DFT results

| compound | space group | theory | result |
|---|---|---|---|
| Mg$_2$Ag$_4$F$_9$ | #15 | r²SCAN | d$_{NN}$(Mg–F) 1.93 Å; d$_{NN}$(Ag–F) 2.21 Å |
| Al$_2$Ga | #62 | r²SCAN | d$_{NN}$(Ga–Al) 2.80 Å |
| ordered Mg$_{0.75}$Hg$_{0.25}$Br$_2$ | #166 | r²SCAN+rVV10 | d$_{NN}$(Mg–Br) 2.68 Å; d$_{NN}$(Hg–Br) 2.80 Å |
| NbAgCs$_2$S$_4$ | #70 | r²SCAN+rVV10 | d$_{NN}$(Nb–S) 2.30 Å; d$_{NN}$(Ag–S) 2.52 Å; d$_{NN}$(Cs–S) 3.52 Å |
| Al$_5$Pt$_3$Ca | #63 | r²SCAN | d$_{NN}$(Pt–Al) 2.44 Å; d$_{NN}$(Ca–Pt) 3.36 Å |
| Ir$_2$Mg$_2$B | #71 | r²SCAN | d$_{NN}$(Ir–B) 2.07 Å; d$_{NN}$(Mg–Ir) 2.76 Å |
| Rh$_2$Ba$_6$IBr$_3$ | #12 | r²SCAN+rVV10 | d$_{NN}$(Ba–Rh) 2.69 Å; d$_{NN}$(Ba–Br) 3.31 Å; d$_{NN}$(Ba–I) 3.47 Å |
| CdRh$_2$Gd$_2$ | #71 | r²SCAN | Rh–Rh nearest-neighbor distance 2.64 Å; d$_{NN}$(Rh–Cd) 2.76 Å; d$_{NN}$(Gd–Rh) 2.91 Å |
| Sc$_3$YTe$_2$ | #12 | r²SCAN+rVV10 | d$_{NN}$(Sc–Te) 2.95 Å; d$_{NN}$(Y–Te) 3.07 Å |
| LaRh3SnB | Cmcm | r²SCAN | d$_{NN}$(Rh–B) 2.05 Å; d$_{NN}$(Rh–Sn) 2.56 Å; d$_{NN}$(La–Rh) 3.06 Å |
| Zn$_{15}$Ni$_2$Y$_2$ | #166 | r²SCAN | Zn–Zn nearest-neighbor distance 2.49 Å; Ni–Ni nearest-neighbor distance 2.61 Å; d$_{NN}$(Y–Ni) 2.98 Å |
| GdK$_3$Br$_6$ | #5 | r²SCAN+rVV10 | d$_{NN}$(Gd–Br) 2.83 Å; d$_{NN}$(K–Br) 3.22 Å |
| Ir$_9$Sc$_2$La | #166 | r²SCAN | Ir–Ir nearest-neighbor distance 2.60 Å; d$_{NN}$(Sc–Ir) 2.99 Å; d$_{NN}$(La–Ir) 3.04 Å |
| Ba3Pt2Zn4 | C2/m | r²SCAN | d$_{NN}$(Pt–Zn) 2.57 Å; d$_{NN}$(Ba–Zn) 3.29 Å |
| VZn$_2$Rb$_3$F$_9$ | #164 | r²SCAN+U | d$_{NN}$(Zn–F) 2.04 Å; d$_{NN}$(V–F) 2.10 Å; d$_{NN}$(Rb–F) 2.92 Å |
| Mg2Be3(PO4)3(OH)·6H2O | P63 | r²SCAN | d$_{NN}$(H–O) 0.97 Å; d$_{NN}$(P–O) 1.53 Å; d$_{NN}$(Be–O) 1.59 Å; d$_{NN}$(Mg–O) 2.07 Å |
| La2Au6In | P-3m1 | r²SCAN | d$_{NN}$(Au–In) 2.77 Å; d$_{NN}$(La–Au) 3.23 Å |
| WTa$_2$Te$_6$ | #12 | r²SCAN+rVV10 | d$_{NN}$(Ta–Te) 2.64 Å; d$_{NN}$(W–Te) 2.79 Å |
| BaBiIO6 | P312 | r²SCAN | d$_{NN}$(I–O) 1.89 Å; d$_{NN}$(Bi–O) 2.36 Å; d$_{NN}$(Ba–O) 2.73 Å |
| YAgSn | P4/nmm | r²SCAN | d$_{NN}$(Ag–Sn) 2.91 Å; d$_{NN}$(Y–Sn) 3.14 Å |
| Al$_2$Ag$_2$Sc$_3$ | #65 | r²SCAN | Al–Al nearest-neighbor distance 2.56 Å; d$_{NN}$(Ag–Al) 2.74 Å; d$_{NN}$(Sc–Al) 2.89 Å; d$_{NN}$(Sc–Ag) 3.06 Å |
| AuNaK$_4$P$_2$ | #194 | r²SCAN+rVV10 | d$_{NN}$(Au–P) 2.37 Å; d$_{NN}$(Na–Au) 3.16 Å; d$_{NN}$(K–P) 3.21 Å |
| Sc4ZrCu | P4/mmm | r²SCAN | d$_{NN}$(Sc–Cu) 2.78 Å; d$_{NN}$(Sc–Zr) 3.20 Å |
| AcInSe3 | C2/m | r²SCAN+rVV10 | d$_{NN}$(In–Se) 2.55 Å; d$_{NN}$(Ac–Se) 3.17 Å |